Calculated properties

IrO2 [P42/mnm], F substituting for O, 1 in 16; DFT (PBE); substitution energy: 0.35 eV
BAl3As4 [Amm2], Si substituting for B, 1 in 4; DFT (PBEsol); substitution energy: -0.82 eV
RuCuAl4 [R-3m], substitutional silicon impurity at the aluminum site (10-fold site), 1 of 16 replaced; r2SCAN meta-GGA (remark: doubtful: it includes the strain energy of another functional's geometry); substitution energy: -0.35 eV
Ti3C2F [P-4m2], substitutional arsenic impurity at the carbon site, 1 of 8 replaced; DFT (PBE) (remark: doubtful: it includes the strain energy of another functional's geometry); substitution energy: 0.71 eV
WMoTe4 [Cm], substitutional chromium impurity at the tungsten site, 1 of 6 replaced; r²SCAN+rVV10; substitution energy: 0.02 eV
Cd2ZnS2Se [P3m1], Au substituting for Zn, 1 in 4; PET-OMat-S (machine-learned potential); substitution energy: 1.98 eV
MnFePtNi5 [Immm], substitutional copper impurity at the platinum site, 1 of 4 replaced; DFT (PBEsol); substitution energy: 0.61 eV
Mg2CdZnO4 [Cm], substitutional indium impurity at the cadmium site (site 2 of 2), 1 of 4 replaced; r²SCAN+D3(BJ)-ATM+SOC (remark: doubtful: it includes the strain energy of another functional's geometry); substitution energy: 0.47 eV